Relaxed structures from a DFT study of these cases:
- an O vacancy with added H near the interface of Al2O3 on Ga-terminated GaAs(001)
- an O vacancy near the interface of Al2O3 on Ga-terminated GaAs(001)

They can include metastable forms and reference structures, such as a clean host or a free molecule. Learned potentials proposed many of the starting structures, and made any amorphous part.

A periodic cell (Al56As48Ga56H3O95, charge +1), relaxed in r2SCAN:
258
Lattice="11.3358 0 0 0 11.3358 0 -0.0466 0.1965 31.2178" pbc="T T T"
O 1.787 4.111 0.24
Ga 8.662 8.694 0.173
Ga 2.57 8.814 0.244
Ga 8.172 2.724 0.279
Ga 0.122 11.247 0.321
Ga 5.777 5.477 0.365
Ga 5.264 0.465 0.515
Ga 2.867 2.903 1.006
As 9.815 4.284 1.389
As 1.261 7.143 1.479
As 7.055 7.255 1.481
As 4.095 10.048 1.714
As 9.89 10.052 1.747
As 1.33 1.331 1.912
As 6.97 1.444 1.888
As 4.366 4.426 2
Ga 8.454 5.731 2.927
Ga 11.216 2.954 3.008
Ga 5.603 8.595 3.014
Ga 2.686 5.839 3.062
Ga 11.296 8.526 3.06
Ga 8.449 0.028 3.217
Ga 2.776 11.343 3.304
Ga 5.709 2.947 3.358
As 9.846 7.117 4.447
As 9.843 1.553 4.518
As 1.321 4.339 4.461
As 4.16 7.222 4.475
As 6.994 9.944 4.54
As 4.199 1.494 4.623
As 7.137 4.426 4.581
As 1.318 9.918 4.589
Ga 11.257 0.09 5.925
Ga 2.735 2.939 5.95
Ga 11.263 5.742 5.915
Ga 5.589 5.795 5.907
Ga 8.441 8.524 5.92
Ga 5.62 0.064 5.996
Ga 8.476 2.945 5.99
Ga 2.78 8.573 5.988
As 4.187 4.359 7.329
As 9.847 9.988 7.323
As 1.336 1.493 7.361
As 7.038 1.515 7.37
As 9.881 4.346 7.39
As 1.344 7.15 7.36
As 7.005 7.162 7.369
As 4.186 9.997 7.393
Ga 2.762 0.081 8.792
Ga 8.456 0.075 8.757
Ga 5.591 2.931 8.767
Ga 11.266 2.906 8.792
Ga 8.425 5.739 8.786
Ga 2.78 5.759 8.769
Ga 5.607 8.589 8.799
Ga 11.273 8.596 8.771
As 4.19 1.5 10.185
As 9.851 1.475 10.206
As 1.364 4.332 10.156
As 7.008 4.327 10.214
As 4.173 7.186 10.208
As 9.836 7.182 10.177
As 1.353 9.998 10.226
As 7.043 10.017 10.175
Ga 11.29 5.764 11.544
Ga 5.632 0.084 11.589
Ga 11.281 0.091 11.649
Ga 2.747 2.913 11.57
Ga 8.4 2.86 11.623
Ga 5.601 5.784 11.614
Ga 8.432 8.601 11.608
Ga 2.771 8.588 11.676
As 9.887 4.312 12.918
As 1.371 1.532 13.048
As 4.141 4.343 12.951
As 1.322 7.125 13.047
As 6.98 7.25 13.04
As 4.251 10.033 13.04
As 9.87 9.975 13.049
As 6.986 1.456 13.098
Ga 8.478 5.756 14.236
Ga 2.879 0.163 14.426
Ga 5.481 2.944 14.396
Ga 11.267 2.981 14.43
Ga 2.766 5.696 14.438
Ga 11.304 8.59 14.489
Ga 8.426 11.315 14.488
Ga 5.545 8.608 14.588
As 6.982 4.439 15.576
As 9.862 1.49 15.795
As 9.828 7.045 15.809
As 1.579 9.971 15.771
As 4.006 7.175 15.89
As 4.111 1.646 15.986
As 1.349 4.313 15.951
As 7.08 9.956 16.082
Ga 8.207 2.885 16.88
Ga 0.218 0.197 16.961
Ga 5.623 5.813 17.049
Ga 5.799 0.392 17.214
Ga 0.151 5.98 17.302
Ga 8.211 8.027 17.328
Ga 2.373 2.726 17.591
Ga 2.661 8.556 17.642
O 6.972 1.782 17.891
O 0.913 7.673 17.893
O 6.674 7.157 17.952
H 5.036 4.765 18.081
O 1.281 1.247 18.184
O 11.16 10.418 18.419
O 8.687 3.69 18.452
O 4.311 8.387 18.657
O 4.78 11.212 18.69
O 9.441 8.015 18.845
Al 11.12 8.709 18.787
O 11.241 5.093 18.916
O 2.81 3.884 19.015
O 2.301 9.984 19.22
Al 7.543 2.441 19.492
Al 5.836 7.645 19.531
Al 1.117 11.302 19.54
Al 10.014 3.885 19.664
Al 3.989 9.749 19.781
Al 5.216 0.775 20.095
O 6.386 3.782 20.102
Al 4.389 4.027 20.071
Al 1.377 4.755 20.089
O 6.924 0.757 20.322
O 9.124 2.324 20.325
O 0.33 3.177 20.344
O 4.977 6.09 20.258
O 1.907 6.59 20.267
O 7.362 6.948 20.402
O 6.074 9.313 20.455
Al 8.909 7.705 20.561
O -0.01 8.595 20.573
O 4.361 2.222 20.682
Al 7.205 5.242 20.778
O 10.909 11.289 20.765
O 9.03 4.93 20.851
O 1.866 0.896 20.999
Al 3.486 6.699 21.03
O 8.754 9.382 21.106
O 3.81 8.458 21.178
Al 7.345 10.507 21.194
O 4.289 11.013 21.195
Al 9.751 1.132 21.343
O 3.14 4.67 21.287
Al 0.603 7.082 21.388
O 0.327 5.303 21.637
Al 10.425 9.804 21.574
Al 0.91 2.222 21.656
Al 3.4 1.182 21.812
O 9.897 7.145 22.045
O 8.574 0.261 22.224
Al 5.02 9.303 22.227
Al 10.009 5.274 22.359
O 6.75 5.22 22.528
O 10.793 1.833 22.619
O 2.163 2.765 22.821
O 6.486 10.336 22.846
O 3.547 6.567 22.932
Al 2.978 4.494 23.036
O 1.058 7.686 23.009
O 6.024 7.884 23.036
O 6.663 2.128 23.29
O 9.044 3.832 23.275
Al 5.357 6.214 23.297
O 10.759 9.691 23.313
Al 7.274 3.761 23.378
O 3.981 0.888 23.469
O 3.738 9.434 23.609
O 4.626 4.387 23.676
Al 7.678 0.321 23.75
Al 10.651 7.617 23.802
Al 2.643 7.958 23.787
Al 9.863 2.44 23.991
O 10.631 5.816 24.009
Al 7.137 8.865 24.08
O 1.497 0.698 24.287
Al 5.343 1.595 24.303
Al 0.381 10.678 24.454
Al 3.081 10.913 24.464
Al 1.543 2.576 24.606
O 2.011 4.465 24.561
O 8.263 10.178 24.565
O 8.766 7.794 24.678
O 8.773 1.384 24.822
O 11.162 3.076 24.967
H 6.959 5.355 24.955
O 1.76 9.689 25.001
O 6.973 4.381 25.114
O 5.425 6.263 25.083
O 6.442 0.477 25.201
Al 10.888 4.801 25.379
Al 4.967 4.462 25.454
O 2.334 7.202 25.469
Al 9.492 9.377 25.501
O 4.813 2.665 25.587
O 11.013 8.151 25.565
O 6.124 8.961 25.63
O 10.62 10.769 25.816
O 4.01 11.432 25.93
Al 2.224 5.49 26.017
Al 1.327 8.475 26.23
O 9.426 5.135 26.333
Al 7.819 1.12 26.405
O 2.07 2.332 26.364
Al 5.896 7.358 26.373
Al 5.664 10.532 26.389
Al 9.008 7.11 26.502
Al 3.741 1.754 26.624
O 3.732 4.895 26.638
O 0.621 5.241 26.739
O 7.379 6.499 26.819
Al 7.708 4.576 26.88
O 7.914 2.771 26.986
O 8.884 8.906 27.095
Al 10.562 11.101 27.541
O 4.634 7.248 27.582
O 6.729 11.473 27.6
O 6.018 4.537 27.743
O 2.083 9.025 27.749
O 9.115 0.72 27.773
Al 0.876 2.317 27.763
O 4.814 9.852 27.845
O 0.721 0.571 28.001
O 10.673 3.177 27.985
O 9.973 6.92 28
Al 10.464 5.189 28.074
O 4.355 1.67 28.247
Al 4.465 5.565 28.265
Al 9.018 2.606 28.398
Al 3.733 8.54 28.386
O 11.011 9.712 28.502
O 8.532 4.5 28.668
Al 9.662 8.556 28.777
Al 4.781 11.293 28.818
Al 1.415 10.353 28.931
O 2.933 5.477 29.026
O 1.874 2.864 29.106
Al 7.67 11.443 29.235
Al 6.864 4.787 29.307
O 2.997 11.302 29.314
Al 3.125 1.73 29.558
O 0.074 5.326 29.599
O 5.594 5.945 29.747
O 8.426 9.841 29.708
Al 1.706 4.6 29.79
O 8.267 1.842 29.855
O 3.522 8.51 30.064
O 5.996 11.434 30.09
H 10.78 0.941 30.385
O 9.783 7.728 30.469
O 1.161 10.125 30.708
O 6.892 4.193 30.941
O 3.949 1.976 31.067
Ga 10.847 6.262 31.158

A periodic cell (Al56As48Ga56H3O95, charge +1), relaxed in r2SCAN:
258
Lattice="11.3358 0 0 0 11.3358 0 -0.0466 0.1965 31.2178" pbc="T T T"
Ga 8.672 8.706 0.173
Ga 2.592 8.815 0.222
Ga 8.181 2.764 0.295
Ga 0.134 11.271 0.292
Ga 5.706 5.468 0.363
Ga 5.288 0.492 0.492
Ga 2.956 3.039 0.873
As 9.827 4.322 1.392
As 7.028 7.275 1.442
As 1.276 7.161 1.481
As 4.098 10.085 1.683
As 9.909 10.08 1.735
As 1.357 1.48 1.78
As 6.973 1.475 1.894
As 4.392 4.447 2.087
Ga 8.445 5.778 2.908
Ga 11.226 2.996 3.007
Ga 5.605 8.633 2.991
Ga 2.692 5.876 3.088
Ga 11.306 8.555 3.053
Ga 2.763 0.108 3.214
Ga 8.461 0.056 3.204
Ga 5.734 2.953 3.402
As 9.843 7.154 4.439
As 9.855 1.584 4.507
As 1.32 4.374 4.475
As 4.168 7.271 4.477
As 1.33 9.997 4.538
As 6.997 9.975 4.528
As 4.188 1.516 4.622
As 7.157 4.466 4.588
Ga 11.263 0.124 5.917
Ga 5.593 5.832 5.907
Ga 11.254 5.78 5.916
Ga 8.44 8.559 5.916
Ga 5.616 0.087 5.989
Ga 2.735 2.968 5.954
Ga 8.493 2.981 5.989
Ga 2.778 8.641 5.962
As 4.184 4.395 7.329
As 1.344 7.204 7.34
As 9.847 10.024 7.319
As 1.334 1.524 7.367
As 7.037 1.549 7.358
As 9.885 4.38 7.401
As 7.006 7.199 7.373
As 4.185 10.031 7.399
Ga 2.76 0.114 8.798
Ga 8.45 0.108 8.754
Ga 11.265 2.936 8.803
Ga 5.59 2.964 8.762
Ga 2.768 5.799 8.76
Ga 8.421 5.772 8.791
Ga 5.603 8.619 8.806
Ga 11.269 8.629 8.769
As 4.185 1.54 10.189
As 9.843 1.505 10.212
As 1.354 4.372 10.165
As 7.003 4.357 10.217
As 4.167 7.211 10.21
As 9.833 7.215 10.183
As 1.349 10.026 10.229
As 7.038 10.052 10.183
Ga 5.624 0.124 11.597
Ga 2.739 2.949 11.579
Ga 8.392 2.891 11.63
Ga 5.592 5.808 11.621
Ga 11.269 5.79 11.565
Ga 8.424 8.629 11.616
Ga 11.272 0.115 11.652
Ga 2.762 8.608 11.677
As 9.856 4.343 12.95
As 4.134 4.374 12.971
As 4.242 10.059 13.034
As 6.974 1.501 13.113
As 1.357 1.56 13.051
As 1.312 7.15 13.058
As 6.974 7.268 13.05
As 9.862 10 13.057
Ga 8.434 5.768 14.293
Ga 2.849 0.163 14.421
Ga 5.464 2.977 14.428
Ga 11.254 3.005 14.442
Ga 2.752 5.724 14.457
Ga 11.286 8.603 14.503
Ga 8.424 11.355 14.486
Ga 5.554 8.65 14.579
As 6.914 4.483 15.671
As 9.846 1.521 15.814
As 9.824 7.047 15.84
As 1.563 9.974 15.781
As 4.011 7.226 15.89
As 4.101 1.626 15.981
As 1.352 4.319 15.964
As 7.1 9.977 16.072
Ga 8.179 2.904 16.909
Ga 0.196 0.195 16.965
Ga 5.789 0.372 17.21
Ga 5.601 5.936 17.152
Ga 0.152 5.966 17.336
Ga 8.23 8.071 17.358
Ga 2.375 2.683 17.566
Ga 2.664 8.511 17.658
O 6.944 1.775 17.907
O 0.923 7.657 17.912
O 6.666 7.282 18.011
O 1.267 1.237 18.186
H 4.988 5.106 18.36
O 11.149 10.417 18.424
O 8.671 3.694 18.488
O 4.782 11.128 18.681
O 4.253 8.23 18.812
Al 11.152 8.714 18.814
O 11.276 5.056 18.944
O 9.473 8.038 18.851
O 2.856 3.782 19.001
O 2.279 9.97 19.2
Al 7.536 2.4 19.511
Al 1.099 11.298 19.546
Al 10.054 3.821 19.668
Al 5.921 7.652 19.679
Al 3.932 9.692 19.812
Al 5.239 0.675 20.087
Al 4.325 3.813 20.134
O 6.349 3.769 20.114
Al 1.407 4.728 20.148
O 6.94 0.714 20.322
O 9.148 2.252 20.284
O 1.878 6.591 20.299
O 0.355 3.141 20.369
O 7.484 6.852 20.359
O 6.096 9.295 20.492
Al 8.982 7.685 20.568
O -0.017 8.578 20.603
O 4.377 2.106 20.701
Al 7.331 5.152 20.791
O 5.108 6.335 20.823
O 10.92 11.26 20.774
O 9.121 4.827 20.881
O 1.865 0.874 21.021
Al 3.423 6.833 21.074
O 3.112 4.622 21.242
O 8.761 9.335 21.163
Al 7.367 10.482 21.231
O 4.298 10.96 21.195
O 3.677 8.57 21.27
Al 9.775 1.111 21.358
Al 0.571 7.053 21.451
Al 10.432 9.796 21.614
Al 0.932 2.212 21.706
O 0.396 5.247 21.719
Al 3.403 1.088 21.821
O 9.949 7.078 22.038
O 8.6 0.231 22.23
Al 4.978 9.343 22.272
Al 10.05 5.204 22.407
O 6.921 5.188 22.525
O 10.808 1.795 22.642
O 2.156 2.793 22.863
Al 5.402 6.213 22.851
O 3.456 6.565 22.949
O 6.049 7.934 22.94
O 6.471 10.38 22.86
Al 2.929 4.579 23.049
O 1.03 7.678 23.064
O 6.703 2.088 23.254
O 9.1 3.791 23.324
O 10.761 9.698 23.346
O 4.663 4.445 23.45
O 3.987 0.791 23.452
Al 7.327 3.749 23.48
O 3.748 9.39 23.701
Al 7.698 0.34 23.758
Al 10.645 7.586 23.849
Al 2.612 7.924 23.879
Al 9.908 2.405 24.035
O 10.637 5.795 24.044
Al 7.137 8.881 24.035
Al 5.36 1.534 24.23
O 1.521 0.688 24.333
Al 0.384 10.679 24.489
Al 3.068 10.875 24.506
Al 1.594 2.624 24.649
O 8.264 10.175 24.553
O 2.083 4.466 24.67
O 8.769 7.789 24.659
H 6.579 6.02 24.81
O 5.656 6.343 24.841
O 8.789 1.37 24.855
O 11.197 3.059 25.001
O 1.738 9.655 25.034
O 6.866 4.208 25.125
O 6.447 0.487 25.218
Al 5.053 4.368 25.179
O 4.666 2.621 25.401
Al 10.899 4.784 25.416
Al 9.481 9.369 25.506
O 2.328 7.169 25.572
O 10.99 8.13 25.606
O 6.122 8.983 25.588
O 10.607 10.764 25.84
O 4.007 11.398 25.954
O 9.389 5.111 26.331
Al 2.306 5.456 26.299
Al 5.91 7.399 26.328
Al 1.306 8.446 26.279
Al 7.814 1.123 26.429
O 2.075 2.333 26.409
O 4.01 4.978 26.403
Al 5.658 10.53 26.377
Al 8.993 7.079 26.497
Al 3.742 1.74 26.585
Al 7.626 4.53 26.753
O 0.577 5.194 26.791
O 7.344 6.492 26.776
O 7.933 2.752 27.035
O 8.858 8.889 27.093
O 4.678 7.262 27.542
Al 10.547 11.083 27.567
O 6.686 11.489 27.62
O 9.079 0.668 27.824
Al 0.864 2.298 27.772
O 6.077 4.494 27.791
O 2.101 9.04 27.765
O 4.845 9.838 27.855
O 0.713 0.555 28.017
O 10.665 3.139 28.02
O 9.929 6.9 28.016
Al 10.39 5.158 28.099
Al 4.529 5.527 28.102
O 4.386 1.709 28.201
O 2.735 5.494 28.335
Al 9.006 2.639 28.448
Al 3.754 8.538 28.376
O 11.018 9.682 28.5
O 8.577 4.501 28.734
Al 9.653 8.543 28.77
Al 4.859 11.331 28.766
Al 1.441 10.366 28.917
O 1.891 2.878 29.089
Al 7.704 11.451 29.235
Al 6.879 4.793 29.32
O 3.048 11.317 29.28
Al 3.163 1.745 29.52
Al 1.756 4.687 29.537
O 0.086 5.321 29.597
O 5.425 5.817 29.736
O 8.432 9.834 29.709
O 8.273 1.856 29.896
O 3.503 8.404 30.05
O 6.026 11.451 30.088
H 10.755 0.916 30.343
O 9.797 7.734 30.477
O 1.198 10.156 30.696
O 4.001 2.012 31.023
O 6.921 4.265 30.978
O 2.297 4.624 31.132
Ga 10.871 6.282 31.145

A periodic cell (Al56As48Ga56H3O95, charge +1), relaxed in r2SCAN:
258
Lattice="11.3358 0 0 0 11.3358 0 -0.0466 0.1965 31.2178" pbc="T T T"
O 1.834 4.133 0.23
Ga 8.672 8.692 0.173
Ga 8.18 2.733 0.272
Ga 5.801 5.465 0.334
Ga 2.579 8.813 0.252
Ga 0.131 11.247 0.323
Ga 5.286 0.469 0.522
Ga 2.89 2.909 1.001
As 9.823 4.286 1.389
As 1.272 7.141 1.481
As 7.063 7.25 1.468
As 4.109 10.05 1.712
As 9.901 10.052 1.747
As 1.345 1.34 1.903
As 6.986 1.457 1.891
As 4.392 4.433 1.989
Ga 8.464 5.735 2.921
Ga 11.228 2.957 3.003
Ga 5.615 8.593 3.004
Ga 2.705 5.838 3.052
Ga 11.308 8.527 3.058
Ga 8.462 0.033 3.212
Ga 2.788 11.35 3.297
Ga 5.723 2.955 3.358
As 9.858 7.119 4.443
As 9.858 1.554 4.514
As 1.338 4.341 4.454
As 4.175 7.221 4.468
As 7.007 9.944 4.531
As 4.211 1.498 4.618
As 7.153 4.431 4.581
As 1.332 9.922 4.583
Ga 11.271 0.092 5.918
Ga 2.748 2.94 5.944
Ga 11.277 5.743 5.905
Ga 5.603 5.799 5.902
Ga 8.455 8.527 5.913
Ga 5.633 0.065 5.986
Ga 8.491 2.947 5.984
Ga 2.795 8.573 5.977
As 4.2 4.362 7.322
As 9.862 9.991 7.317
As 1.349 1.494 7.355
As 7.051 1.516 7.361
As 9.896 4.347 7.382
As 1.36 7.151 7.35
As 7.02 7.167 7.363
As 4.201 9.996 7.383
Ga 8.47 0.077 8.748
Ga 2.775 0.077 8.779
Ga 5.605 2.934 8.755
Ga 11.278 2.907 8.784
Ga 8.44 5.741 8.775
Ga 2.792 5.758 8.761
Ga 5.624 8.593 8.793
Ga 11.292 8.598 8.76
As 1.377 4.329 10.149
As 4.203 1.497 10.166
As 9.862 1.478 10.199
As 7.024 4.329 10.204
As 4.188 7.188 10.196
As 9.857 7.183 10.162
As 1.367 10 10.221
As 7.06 10.02 10.172
Ga 11.3 5.763 11.533
Ga 5.649 0.098 11.577
Ga 11.289 0.093 11.64
Ga 2.755 2.894 11.553
Ga 8.414 2.865 11.618
Ga 5.613 5.784 11.6
Ga 8.46 8.602 11.593
Ga 2.792 8.589 11.665
As 4.156 4.32 12.924
As 9.903 4.313 12.916
As 1.375 1.53 13.047
As 1.335 7.126 13.03
As 7.011 7.241 13.015
As 4.268 10.049 13.025
As 9.88 9.984 13.044
As 6.993 1.472 13.095
Ga 8.487 5.745 14.239
Ga 2.883 0.16 14.423
Ga 5.486 2.953 14.407
Ga 11.276 2.983 14.438
Ga 2.752 5.646 14.388
Ga -0.01 8.599 14.471
Ga 5.625 8.653 14.535
Ga 8.435 11.334 14.481
As 6.997 4.432 15.598
As 4.127 7.101 15.732
As 9.873 1.493 15.799
As 9.834 7.069 15.777
As 1.608 9.951 15.778
As 4.099 1.65 15.988
As 1.357 4.32 15.968
As 7.107 9.977 16.081
Ga 8.174 2.836 16.903
Ga 0.218 0.175 16.958
Ga 5.694 5.859 17.076
Ga 5.741 0.353 17.224
Ga 0.114 5.999 17.274
Ga 8.302 8.085 17.354
Ga 2.787 8.302 17.379
Ga 2.356 2.706 17.61
O 6.919 1.745 17.901
O 6.683 7.288 17.913
O 1.012 7.624 17.873
H 4.999 4.93 18.132
O 1.255 1.254 18.182
O 11.074 10.462 18.408
O 8.585 3.684 18.466
O 4.194 8.366 18.649
O 4.67 11.126 18.653
O 9.587 8.046 18.798
Al -0.008 8.768 18.808
O 11.155 5.086 18.873
O 2.768 3.799 19.121
O 2.033 9.96 19.397
Al 7.456 2.408 19.519
Al 5.935 7.73 19.55
Al 1.009 11.376 19.58
Al 9.899 3.877 19.678
Al 3.694 9.632 19.807
Al 1.233 4.73 20.007
Al 5.183 0.565 20.091
Al 4.367 3.756 20.14
O 6.278 3.759 20.104
O 6.883 0.689 20.317
O 9.058 2.289 20.313
O 0.251 3.153 20.309
O 1.957 6.443 20.317
O 7.501 6.981 20.308
O 5.198 6.264 20.364
Al 9.04 7.714 20.513
O 6.105 9.308 20.495
O -0.007 8.526 20.601
O 4.354 2.036 20.676
Al 7.055 5.325 20.756
O 10.879 11.286 20.785
O 8.953 4.902 20.867
O 1.809 0.95 21.018
Al 3.581 6.598 21.034
O 8.794 9.374 21.101
O 3.746 8.393 21.194
Al 7.376 10.479 21.222
O 4.187 10.883 21.197
Al 9.73 1.142 21.356
O 3.485 4.66 21.387
Al 0.64 7.023 21.418
O 0.28 5.254 21.608
Al 10.453 9.784 21.585
Al 0.89 2.296 21.677
Al 3.358 1.078 21.815
O 9.905 7.124 22.064
O 8.561 0.261 22.233
Al 4.999 9.284 22.192
Al 9.946 5.261 22.36
O 6.736 5.236 22.533
O 10.768 1.872 22.616
O 2.168 2.814 22.824
O 6.47 10.339 22.853
O 3.57 6.544 22.989
O 1.07 7.65 23.024
O 6.009 7.895 23.032
Al 3.075 4.498 23.104
O 6.657 2.152 23.291
O 9.018 3.856 23.319
Al 5.381 6.208 23.283
O 10.776 9.682 23.321
O 3.982 0.849 23.46
Al 7.239 3.821 23.492
O 3.731 9.411 23.608
Al 7.673 0.337 23.758
O 4.686 4.449 23.835
Al 10.65 7.592 23.803
Al 2.651 7.94 23.789
Al 9.844 2.465 24.006
O 10.648 5.8 24.002
Al 7.119 8.885 24.069
O 1.504 0.699 24.274
Al 5.344 1.585 24.282
Al 0.383 10.683 24.46
Al 3.079 10.88 24.465
Al 1.547 2.587 24.61
O 2.03 4.46 24.583
O 8.266 10.181 24.553
O 8.763 7.792 24.692
O 8.777 1.381 24.834
O 11.168 3.074 24.972
O 1.751 9.686 25.011
H 6.544 5.894 25.104
O 5.67 6.376 25.109
O 6.438 0.483 25.209
O 6.926 4.306 25.187
Al 10.924 4.803 25.377
O 2.356 7.204 25.483
Al 9.487 9.374 25.494
O 4.752 2.579 25.595
Al 5.109 4.324 25.592
O 11.011 8.128 25.573
O 6.147 9.005 25.653
O 10.622 10.762 25.821
O 3.987 11.371 25.944
Al 2.262 5.487 26.028
Al 1.328 8.464 26.235
O 9.457 5.149 26.33
Al 7.827 1.122 26.415
O 2.055 2.314 26.374
Al 5.66 10.56 26.399
Al 9.06 7.107 26.507
Al 6 7.474 26.514
Al 3.698 1.677 26.634
O 3.809 4.95 26.602
O 0.651 5.232 26.746
Al 7.736 4.556 26.798
O 7.429 6.534 26.92
O 7.944 2.755 27.019
O 8.904 8.911 27.103
Al 10.566 11.083 27.548
O 4.652 7.271 27.592
O 6.728 11.485 27.612
O 6.023 4.521 27.698
O 9.118 0.695 27.798
Al 0.879 2.304 27.775
O 2.091 9.026 27.753
O 4.842 9.846 27.87
O 0.727 0.557 28.012
O 10.688 3.171 27.995
O 10.023 6.926 28.006
Al 10.473 5.184 28.078
O 4.35 1.65 28.246
Al 4.479 5.574 28.248
Al 9.037 2.613 28.417
Al 3.732 8.552 28.397
O 11.025 9.703 28.516
O 8.563 4.503 28.658
Al 9.68 8.548 28.783
Al 4.808 11.291 28.838
Al 1.421 10.347 28.939
O 2.932 5.468 28.974
O 1.882 2.85 29.118
Al 7.7 11.445 29.233
Al 6.892 4.788 29.256
O 3.014 11.283 29.329
Al 3.132 1.714 29.567
O 0.086 5.314 29.606
O 5.612 5.936 29.712
O 8.437 9.834 29.712
Al 1.721 4.596 29.777
O 8.293 1.841 29.872
O 3.525 8.487 30.075
O 6.024 11.438 30.103
H 10.789 0.939 30.386
O 9.793 7.721 30.476
O 1.17 10.122 30.717
O 6.908 4.194 30.9
O 3.967 1.972 31.068
Ga 10.861 6.258 31.157
